Computed values

1. Ca4 Ge1 Se2 Te3 in P1, triclinic: r2SCAN harmonic average of the effective mass of holes over crystal directions 0.665 m_e, mixing enthalpy with respect to I4 Ca4GeSe5 and I4 Ca4GeTe5 22.90 meV per atom
2. C1 Cs1 N1 Se1 in Pnma, orthorhombic: PBEsol (remark: doubtful) harmonic average of the effective mass of holes over crystal directions 2.335 m_e